Simulation summary

[r²SCAN+rVV10 with HSE06 band edges] Au (111)/TiO2-terminated cubic perovskite-structured SrTiO3 (001) interface: electron barrier = 0.81 eV